compound	case	functional	remark	result
bare TiN(100) slab	reaction Hf(OtBu)4 → Hf(OtBu)3* + OtBu* (Hf(OtBu)4 = tetrakis(tert-butoxo)hafnium), 1.78 nm² surface unit cell	optB88-vdW//r2SCAN+rVV10	r2SCAN+rVV10 missed its lab check on barriers; crowded by its periodic images	energy barrier with respect to the adsorbed state 1.74 eV; transition-state level, with the zero of energy at the separated reactants -1.72 eV
amorphous Ta2O5 with 4.7×10¹⁴ OH/cm²	reaction MoCl5 → MoCl4* + Cl* at a full inhibitor layer of acetylacetone (enol) (bound by Hacac + OH* → C5H7O2* + H2O; 3.1 per nm²), surface cell area 1.27 nm², p = 10 Pa	transition-state theory on r2SCAN+rVV10	not checked against measurements; from a constrained structure, not a true saddle; one patch of a glass that a learned potential made; other bonds change too; the slab has a lower form; with estimated vibrations	base-10 logarithm of the per-site forward rate in s⁻¹ at 400 °C, assuming no reverse reaction 2.8
pristine Si–Co–Si trilayer-terminated CoSi2(111)	MoCl5 adsorbed on a full inhibitor layer of aniline (bound by aniline → C6H6N* + H*; 3.6 per nm²), less one molecule per cell,, surface cell area 1.10 nm², p = 10 Pa	transition-state theory on r2SCAN+rVV10	not checked against measurements; with estimated vibrations	log10 of the equilibrium fractional coverage of the molecular (non-dissociated) precursor state at 400 °C, ignoring its reactions 0.0
amorphous Al2O3 with 7.2×10¹⁴ OH/cm²	reaction [C6H5N]H* + MoO2(acac)2 → [C6H5N]MoO2(acac)* + Hacac (MoO2(acac)2 = bis(acetylacetonato)dioxomolybdenum) at a full inhibitor layer of aniline (bound by aniline + OH* → C6H6N* + H2O; 4.5 per nm²), less one molecule per cell,, surface cell area 1.11 nm², p = 10 Pa	transition-state theory on HSE06-D3(BJ)//r2SCAN+rVV10	not checked against measurements; one patch of a glass that a learned potential made; the slab has a lower form; with estimated vibrations	log10 k_r (reverse reaction, k_r in s⁻¹) at 250 °C -3.2; log10 of the probability of reaction per gas-surface collision at 250 °C -16.7
amorphous Si3N4 film surface with NH2 and NH site densities of 4.3 and 4.3 nm⁻², respectively	triisobutylaluminium adsorbed, 2.33 nm² surface unit cell	ωB97M-V//r2SCAN+rVV10	not checked against measurements; one patch of a glass that a learned potential made; the slab has a lower form	ΔE_ads for the molecularly adsorbed state (negative = stable) -2.09 eV
(2×1)-O/Mo(110) with 1/2 ML of O at 3-fold sites	MoCl5 adsorbed, 1.12 nm² surface unit cell	transition-state theory on r2SCAN+rVV10	not checked against measurements; includes a rearrangement of the surface; the adsorbed molecule has a nearly broken bond	activation energy of non-dissociative desorption at 250 °C (Arrhenius) 3.24 eV; log10 of the prefactor of molecular desorption in s⁻¹ at 250 °C 17.7; log10(k_des/s⁻¹) for molecular desorption at 150 °C -21.0; log10(k_des/s⁻¹) for molecular desorption at 250 °C -13.5; log10(k_des/s⁻¹) for molecular desorption at 350 °C -8.5; log10(k_des/s⁻¹) for molecular desorption at 450 °C -5.0
bare Ru(0001)	reaction Ru(tmm)(CO)3 → Ru(tmm)(CO)2* + CO* (Ru(tmm)(CO)3 = tricarbonyl(trimethylenemethane)ruthenium) at a full inhibitor layer of acetone (bound by acetone → C3H5O* + ½ H2; 4.4 per nm²), less one molecule per cell,, 1.57 nm² cell, gas at 10 Pa	transition-state theory on optB88-vdW//r2SCAN+rVV10	not checked against measurements; a lower path may exist; from a constrained structure, not a true saddle; the inhibitors move aside, over an unknown barrier; the rate leaves out the wait in a deeper state, so may be far too fast; the top may be a constrained point on the way into the layer; with estimated vibrations	log10(r_net / s⁻¹) per site at 150 °C, competing reactions neglected 0.9; log10(r_net / s⁻¹) per site at 250 °C, competing reactions neglected 0.5; log10(r_net / s⁻¹) per site at 350 °C, competing reactions neglected -0.7
hydroxylated (0001) surface of hexagonal La2O3 with 10.0 OH groups per nm²	reaction Ru(tmm)(CO)3 → Ru(tmm)(CO)2* + CO (Ru(tmm)(CO)3 = tricarbonyl(trimethylenemethane)ruthenium), surface cell area 1.20 nm², p = 10 Pa	transition-state theory on rev-vdW-DF2//r2SCAN+rVV10	this method missed its lab check on sticking probabilities; a lower path may exist; includes a rearrangement of the surface; other bonds change too; the slab has a lower form; the surface has many forms, and lower ones may exist; with estimated vibrations	log10 of the rate constant from the adsorbed state in s⁻¹ at 250 °C -3.2
Cu (111), bare	reaction Ru(tmm)(CO)3 → Ru(tmm)(CO)2* + CO* (Ru(tmm)(CO)3 = tricarbonyl(trimethylenemethane)ruthenium) at a full inhibitor layer of imidazole (bound by imidazole → C3H3N2* + ½ H2; 6.1 per nm²), surface cell area 1.48 nm², p = 10 Pa	transition-state theory on r2SCAN+rVV10	not checked against measurements; a higher saddle may lie on the way; a product has no bond to the surface, and might desorb; a surface atom is drawn up, over an unknown barrier; from a constrained structure, not a true saddle; with estimated vibrations	log10 k_r (reverse reaction, k_r in s⁻¹) at 250 °C 4.5
amorphous HfO2 with 6.7 OH per nm²	reaction Si2H6 → SiH3* + SiH3*, 1.19 nm² cell	r2SCAN+rVV10	one patch of a glass that a learned potential made; other bonds change too	Si–O separation at the saddle point for the bond that forms 1.74 Å; Si–Hf separation at the saddle point for the bond that forms 3.20 Å; Si-Si separation in the transition state, bond broken in the reaction 2.55 Å; lower bound for the imaginary normal-mode frequency of the first-order saddle point 220 1/cm
dimerized Si(100)-(2×1) slab bearing one NH2 per dimer along one side of the row and one H per dimer along the other	reaction Si-H* + Ru(tmm)(CO)3 → Si-Ru(CO)3(tmm·H)* (Ru(tmm)(CO)3 = tricarbonyl(trimethylenemethane)ruthenium) at a full inhibitor layer of butanethiol (bound by BuSH + NH2* → C4H9S* + NH3; 3.4 per nm²), surface cell area 1.18 nm², p = 10 Pa	transition-state theory on HSE06-D3(BJ)//r2SCAN+rVV10	not checked against measurements; an unconfirmed saddle; the product can fall back, so it assumes a further step that takes 1 s; with estimated vibrations	log10(r_net / s⁻¹) per site at 150 °C, competing reactions neglected -18.8; log10(r_net / s⁻¹) per site at 250 °C, competing reactions neglected -16.3; log10(r_net / s⁻¹) per site at 350 °C, competing reactions neglected -15.9
hydroxylated rutile SnO2(110), with 4.7 terminal OH and 4.7 bridging OH per nm²	tricarbonyl(trimethylenemethane)ruthenium adsorbed on a full inhibitor layer of (dimethylamino)trimethylsilane (bound by SiMe3(NMe2) + H* → SiC3H9* + C2H7N; 2.3 per nm²), less one molecule per cell,, 1.29 nm² cell, gas at 10 Pa	transition-state theory on rev-vdW-DF2//r2SCAN+rVV10	not checked against measurements; sensitive to the slab's thickness; with estimated vibrations	log10 of the equilibrium fractional coverage of the molecular (non-dissociated) precursor state at 250 °C, ignoring its reactions -8.8
W (110), bare	reaction MoCl5 → MoCl4* + Cl* at a full inhibitor layer of phenylphosphonic acid (bound by PhPO3H2 → PC6H6O3* + ½ H2; 2.0 per nm²), surface cell area 1.48 nm², p = 10 Pa	transition-state theory on optB88-vdW//r2SCAN+rVV10	not checked against measurements; from a constrained structure, not a true saddle; the adsorbed precursor is ionized, so this holds only at about one per cell; with estimated vibrations	log10(r_net / s⁻¹) per site at 250 °C, competing reactions neglected -16.8; log10(r_net / s⁻¹) per site at 400 °C, competing reactions neglected -10.5; log10(r_net / s⁻¹) per site at 550 °C, competing reactions neglected -6.5
methylated a-SiO2 slab modeling SiOCH, bearing 2.8 Si-CH3 groups and 1.4 OH groups per nm²	bis(1-dimethylamino-2-propoxo)copper adsorbed, surface cell area 1.45 nm², p = 10 Pa	transition-state theory on HSE06-D3(BJ)//r2SCAN+rVV10	not checked against measurements; one patch of a glass that a learned potential made; the slab may have a lower form	log10 of the equilibrium fractional coverage of the molecular (non-dissociated) precursor state at 250 °C, ignoring its reactions -1.1
amorphous Si2N2O substrate exposing 1.7 NH2, 3.4 OH and 3.4 NH sites per square nanometer	reaction N-H* + Ru(EtCp)2 → N-Ru(EtCp)* + EtCpH (Ru(EtCp)2 = bis(ethylcyclopentadienyl)ruthenium) at a full inhibitor layer of (dimethylamino)trimethylsilane (bound by SiMe3(NMe2) + H* → SiC3H9* + C2H7N; 2.5 per nm²), less one molecule per cell,, surface cell area 1.18 nm², p = 10 Pa	transition-state theory on HSE06-D3(BJ)//r2SCAN+rVV10	not checked against measurements; its edge-sharing tetrahedra may be unusually reactive; one patch of a glass that a learned potential made; the slab has a lower form; with estimated vibrations	log10(r_net / s⁻¹) per site at 150 °C, competing reactions neglected -27.7; log10(r_net / s⁻¹) per site at 250 °C, competing reactions neglected -22.7; log10(r_net / s⁻¹) per site at 350 °C, competing reactions neglected -19.3
Ru(0001) surface covered by disordered RuO2 with 3.8 OH/nm² (Ru native-oxide model)	bis(cyclopentadienyl)cobalt adsorbed, 1.57 nm² surface unit cell	optB88-vdW//r2SCAN+rVV10	not checked against measurements; crowded by its periodic images; its electronic state is in doubt; one patch of a glass that a learned potential made; the adsorbed molecule is an ion	ΔE_ads for the molecularly adsorbed state (negative = stable) -2.39 eV